Crystal, Space group, Case, Functional, Remark, Result
pre-reactive complex in the gas-phase insertion reaction of WBr5 with SiHCl to give W(SiHBrCl)Br4, -, total electron spin 1/2, ωB97X-D3(BJ), -, W-Br internuclear distance for the bond broken in going from reactants to products 2.62 Å; MBO(W–Br) for the bond broken during the reaction 0.57; distance between the W and Si atoms that become bonded in the reaction 3.17 Å; Mayer bond order of the W–Si bond formed in the reaction 0.20; distance between the Si and Br atoms that become bonded in the reaction 2.41 Å; Mayer bond order of the Si–Br bond formed in the reaction 0.77
monoclinic HfO2, P2_1/c, "hydrogen–niobium defect pair (H_i–Nb_Hf), μ_tot(q = -1) = 1 μB, μ_tot(q = -2) = 2 μB, q = -1 in a metastable atomic configuration", r2SCAN + one-dimensional multiphonon theory with HSE06 coupling, "the pair isn't bound at some charges; such values missed their lab check badly, and real capture can be far faster", "electron-capture cross section of the -1 charge state at 300 K, direct multiphonon process 3e-17 cm²"